Computed values

At the r2SCAN+rVV10+SOC level, the (001) surface of NaCdAs (space group Pnma) (16.0 Å film) (remark: doubtful: it includes the strain energy of another functional's geometry) shows a surface energy of 0.63 J/m2.
According to MS1, the (110) surface plane of Ti5S4 (space group I4/m, tetragonal) (6.6-Å-thick slab) (remark: doubtful: it includes the strain energy of another functional's geometry) has a surface energy of 0.61 J/m2.
According to r2SCAN+SOC, the (110) surface plane of Au3Sn2Bi2 (space group C2/m, monoclinic) (12.1-Å-thick slab) (remark: doubtful: it includes the strain energy of another functional's geometry) has a surface energy of 0.59 J/m2.
At the PET-OMat-S (machine-learned potential) level, the (110) surface plane of Hf5In (space group P4/mmm, tetragonal) (6.6-Å-thick slab) shows a surface energy of 1.52 J/m2.